Simulation summary

crystal & system & method & remark & result \\
\hline
Si(100)(2×1)-Cl, one Cl atop each dimer atom & etch step Cl2(g) → Cl (held as an anion, near the surface but with no covalent bond to it) + Cl (on the site's own Si and its neighbour Si), with the surface's Si-Si (the named bond) parted (the first reaction of Cl2 near the Si-Si dimer bond of (*Si)2(*SiCl)SiCl), 1.18 nm² cell & transition-state theory on HSE06-D3(BJ)//r2SCAN+rVV10 & r2SCAN+rVV10 missed its lab check on barriers; another bond may react more easily & log10 of the pseudo-first-order rate constant in s⁻¹ per free site, from the gas at 1 Torr and 25 °C -8.3; log10 of the pseudo-first-order rate constant in s⁻¹ per free site, from the gas at 1 Torr and 250 °C -3.7; log10 of the pseudo-first-order rate constant in s⁻¹ per free site, from the gas at 1 Torr and 600 °C -1.1; log10(k/s⁻¹) from the adsorbed state at 25 °C -1.7; log10(k/s⁻¹) from the adsorbed state at 250 °C 4.0 \\
amorphous Si3N4 with 4.3 F and 4.3 NH per nm² & etch step (*N)3SiF + COF2(g) → (*N)2SiF2 + *N(COF) (COF2 breaking the Si-N back bond), at the Si that starts bonded to F at 1.58, N at 1.73, N at 1.77 and N at 1.80 Å, whose 1.77 Å bond breaks, 1.16 nm² cell & transition-state theory on r2SCAN+rVV10 & this method missed its lab check on barriers; its edge-sharing tetrahedra may be unusually reactive; one patch of a glass that a learned potential made; one site of one small amorphous model; the surface is metastable, as it has a lower form & common logarithm of the rate in s⁻¹ per empty site for crossing the barrier from the gas at 1 Torr and 25 °C -9.6; common logarithm of the rate in s⁻¹ per empty site for crossing the barrier from the gas at 1 Torr and 250 °C -5.5; common logarithm of the rate in s⁻¹ per empty site for crossing the barrier from the gas at 1 Torr and 600 °C -3.1; log10(k/s⁻¹) for barrier crossing from the adsorbed state at 25 °C -5.8; log10(k/s⁻¹) for barrier crossing from the adsorbed state at 250 °C 2.3; log10(k/s⁻¹) for barrier crossing from the adsorbed state at 600 °C 6.6 \\
F-terminated α-cristobalite SiO₂(101) (4.9 F nm⁻²) & etch step (*O)3SiF + CF2(g) → (*O)2SiF-CF2-*O (CF2 inserting into the Si-O back bond), 1.63 nm² cell & transition-state theory on r2SCAN+rVV10 & this method missed its lab check on barriers & common logarithm of the rate in s⁻¹ per empty site for crossing the barrier from the gas at 1 Torr and 25 °C -4.9; common logarithm of the rate in s⁻¹ per empty site for crossing the barrier from the gas at 1 Torr and 250 °C -2.4; common logarithm of the rate in s⁻¹ per empty site for crossing the barrier from the gas at 1 Torr and 600 °C -0.9; log10(k/s⁻¹) for barrier crossing from the adsorbed state at 25 °C 1.5; log10(k/s⁻¹) for barrier crossing from the adsorbed state at 250 °C 5.3; log10(k/s⁻¹) for barrier crossing from the adsorbed state at 600 °C 7.3 \\
chlorine-passivated Si₀.₅Ge₀.₅(100)-2×1 surface with a single Cl bonded to every dimer atom & etch step (*Ge)2(*SiCl)GeCl + HCl(g) → (*Ge)2GeCl2 + *SiHCl (HCl breaking the Ge-Si dimer bond), at the Ge that starts bonded to Cl at 2.16, Ge at 2.44, Ge at 2.45 and Si at 2.47 Å, whose 2.47 Å bond breaks, 1.22 nm² cell & transition-state theory on rev-vdW-DF2//r2SCAN+rVV10 & r2SCAN+rVV10 missed its lab check on barriers; one random arrangement of the alloy & common logarithm of the rate in s⁻¹ per empty site for crossing the barrier from the gas at 1 Torr and 25 °C -19.2; common logarithm of the rate in s⁻¹ per empty site for crossing the barrier from the gas at 1 Torr and 250 °C -9.8; common logarithm of the rate in s⁻¹ per empty site for crossing the barrier from the gas at 1 Torr and 600 °C -4.6; log10(k/s⁻¹) for barrier crossing from the adsorbed state at 25 °C -12.6 \\
bare Ge(001)-2×1 surface & reaction H2O(g) → OH* + H* (dissociative adsorption) at neighbouring atoms of two dimers in one row (bare Ge and bare Ge), 2.56 nm² cell & transition-state theory on HSE06-D3(BJ)//r2SCAN+rVV10 & r2SCAN+rVV10 missed its lab check on barriers & lg(r/s⁻¹) per free surface site, gas → TS, 1 Torr, 300 °C -0.9; lg(r/s⁻¹) per free surface site, gas → TS, 1 Torr, 400 °C -0.5; lg(r/s⁻¹) per free surface site, gas → TS, 1 Torr, 500 °C -0.2; log10(k/s⁻¹) from the adsorbed state at 300 °C 4.7; log10(k/s⁻¹) from the adsorbed state at 400 °C 5.7; log10(k/s⁻¹) from the adsorbed state at 500 °C 6.5 \\